{"formula": "ZnIn₂As₂I₂", "sg": "Pmn2₁", "xc": "r2SCAN+rVV10", "net moment [μB/atom]": 0.00}
{"formula": "Hf₅N₄", "sg": "P3̄m1", "xc": "r2SCAN+D4", "net moment [μB/atom]": 0.00}
{"formula": "orthorhombic CaVO₃", "xc": "r2SCAN+U", "net moment [μB/atom]": 0.00}
{"formula": "Ge₅Te₄I", "sg": "R3̄m", "xc": "r2SCAN+rVV10", "net moment [μB/atom]": 0.00}
{"formula": "BeSc₄SiS₃", "sg": "P3m1", "xc": "r2SCAN", "net moment [μB/atom]": 0.00}
{"formula": "rhombohedral sodium metaniobate", "sg": "R3c", "xc": "PBEsol", "net moment [μB/atom]": 0.00}
{"formula": "CaCeP₂", "sg": "I4₁/amd", "xc": "r2SCAN", "net moment [μB/atom]": 0.00}
{"formula": "Cd2Sn3O8", "sg": "C2/m", "xc": "r2SCAN", "net moment [μB/atom]": 0.00}
{"formula": "HfTaSi", "sg": "Ima2", "xc": "r2SCAN", "net moment [μB/atom]": 0.00}
{"formula": "IrPdGe", "sg": "Pnma", "xc": "r2SCAN", "net moment [μB/atom]": 0.00}
{"formula": "Ba5Pd4Cu4", "sg": "Immm", "xc": "r2SCAN+rVV10", "net moment [μB/atom]": 0.00}
{"formula": "HfTe", "sg": "P4/nmm", "xc": "r2SCAN+rVV10", "net moment [μB/atom]": 0.00}
{"formula": "Pb₂Mn₂Si₂O₉", "sg": "Pca2₁", "xc": "r2SCAN+U", "net moment [μB/atom]": 0.00}
{"formula": "Bi3S4Cl", "sg": "P21/m", "xc": "r2SCAN", "net moment [μB/atom]": 0.00}
{"formula": "Zn₂(SeO₃)F₂", "sg": "Pnma", "xc": "HSE06", "net moment [μB/atom]": 0.00}
{"formula": "kappa-gallium sesquioxide", "xc": "r2SCAN", "net moment [μB/atom]": 0.00}
{"formula": "Na2PdH6", "sg": "Fm-3m", "xc": "HSEsol", "net moment [μB/atom]": 0.00}
{"formula": "BaCu₁₄O₈", "sg": "P3₁21", "xc": "r2SCAN+U", "net moment [μB/atom]": 0.00}
{"formula": "WMoSe₂S₂", "sg": "P3̄m1", "xc": "HSE06+D3", "net moment [μB/atom]": 0.00}
{"formula": "AgMnF₆", "sg": "P1̄", "xc": "r2SCAN+U", "net moment [μB/atom]": 0.25}
{"formula": "Ni₁₂O₁₃", "sg": "R3̄", "xc": "r2SCAN", "net moment [μB/atom]": 0.00}
{"formula": "MgNiP₂O₇", "sg": "P1", "xc": "r2SCAN+U", "remark": "the magnetic order is undecided", "net moment [μB/atom]": 0.06}
{"formula": "Rb₂WO₃(TeO₃)", "sg": "P2₁3", "xc": "HSE06", "net moment [μB/atom]": 0.00}
{"formula": "VMnCo₄Ge₂", "sg": "R3̄m", "xc": "r2SCAN", "net moment [μB/atom]": 1.00}